Formula & Space group & System & Method & Result & measured \\
\hline
rock salt magnesia(001) surface & - & 4.2 Å slab & PBE & surface energy 0.89 J/m² & surface energy 1.2 J/m² ((001) face, extrapolated to 0 K, cleavage or contact angle) \\
NiCoHfSi₂ & No. 119 & - & SevenNet-l3i5 (machine-learned potential) & volume 13.5 Å³ per atom & - \\
HgZnMgTe₃(100) surface & No. 44 & 11.2 Å slab & LDA & electron affinity 4.25 eV & - \\
cadmium tin phosphide(112̄0) surface & No. 160 & 4.2 Å slab & PBE & electron affinity 4.18 eV & CdSnP2 (chalcopyrite, I-42d): electron affinity 4.41 eV \\
ε-dititanium nitride(100) surface & - & 9.9 Å slab & LDA & work function 2.66 eV & - \\
WGeSi(100) surface & No. 129 & 8.1 Å slab & PBEsol & work function 4.87 eV & - \\
ordered Ge₀.₂₅Si₀.₇₅ & No. 156 & neutral germanium interstitial (Geᵢ), supercell size: 36 atoms & PBE & largest shift of a host atom 1.408 Å & - \\
Ni₃Pd₂Co(010) surface & No. 38 & 3.7 Å slab & r²SCAN & magnetic moment 0.90 μB per atom & - \\